{"compound": "tetragonal Zn₃Co", "space_group": "I4/mmm", "method": "r²SCAN", "cell volume per atom [Å³/atom]": 12.4}
{"compound": "tetragonal W₄Ta₃", "space_group": "I4/mmm", "method": "HSE", "DOS within ~0.2 eV of EF [states/eV per atom]": 0.523}
{"compound": "hexagonal YbKSe₂", "space_group": "P6₃/mmc", "method": "ωB97X", "remark": "4f levels left out", "computed VBM–CBM gap [eV]": 7.35}
{"compound": "tetragonal BiRb₂CsO₄", "space_group": "I4̄2m", "method": "TASK", "remark": "doubtful", "hole effective mass (harmonic mean over directions) [m_e]": 5.885}
{"compound": "monoclinic AlNbO4", "space_group": "C2/m", "system": "+3% shear strain between [100] and [010]", "method": "HSE", "nearest-neighbor distance averaged over all atoms [angstrom]": 1.854, "minimum first-shell distance around Nb [angstrom]": 1.780, "distance from Nb to its farthest first-shell neighbor [angstrom]": 2.305}
{"compound": "WMo3S2Se6", "space_group": "P-6m2", "method": "r2SCAN+rVV10", "computed direct gap Eg,dir [eV]": 0.708}
{"compound": "orthorhombic Pb₇Sc₃", "space_group": "Cmmm", "method": "GGA-PBEsol", "θD^el [K]": 163.5}
{"compound": "cubic AgBC₄N₄", "space_group": "P4̄3m", "method": "r²SCAN", "onset of the high-absorption region (α ≥ 10/μm) [eV]": 4.573, "reflectivity at 589 nm [%]": 6.584, "index of refraction at 589 nm": 1.690, "optical extinction coefficient at a wavelength of 589 nm": 0.000, "index of refraction at 193 nm": 1.595, "optical extinction coefficient at a wavelength of 193 nm": 0.006}
{"compound": "Ti3Au5", "space_group": "P4/mmm", "system": "+1.5% shear strain between [001] and [100]", "method": "r²SCAN", "nearest-neighbor distance averaged over all atoms [angstrom]": 2.791, "minimum first-shell distance around Ti [angstrom]": 2.785, "distance from Ti to its farthest first-shell neighbor [angstrom]": 2.953}
{"compound": "tetragonal AlZnIr₂", "space_group": "P4₂/mmc", "method": "GGA-PBEsol", "formation energy from the elements [eV atom⁻¹]": -0.57}
{"compound": "monoclinic C₄S₆", "space_group": "P2₁/c", "system": "-2% equibiaxial strain in (010)", "method": "DD-RSH-CAM", "computed direct gap Eg,dir [eV]": 3.285}
{"compound": "monoclinic CaSrBa₂Li₄P₄", "space_group": "C2/m", "method": "r²SCAN", "remark": "doubtful", "conduction-band effective mass [m_e]": 0.51}
{"compound": "B-Ta₂O₅", "system": "[100] axis strained by -4.5%, remaining dimensions unchanged", "method": "AK13", "conduction-band effective mass [m_e]": 1.58}
{"compound": "orthorhombic BiAg₆Au₂", "space_group": "Immm", "method": "r²SCAN", "density ρ [g/cm³]": 12.27, "nearest-neighbor distance averaged over all atoms [angstrom]": 2.854, "minimum first-shell distance around Bi [angstrom]": 3.034}
{"compound": "rhombohedral SnGe₃Se₂Te₂", "space_group": "R3m", "system": "uniaxial strain ∥ [11̄00]: -1.5%", "method": "rev-vdW-DF2", "cell volume per atom [Å³/atom]": 26.3}
{"compound": "tetragonal AuGdMg₂", "space_group": "I4/mmm", "method": "GGA-PBEsol", "magnetic moment per atom [μ_B/atom]": 0.00}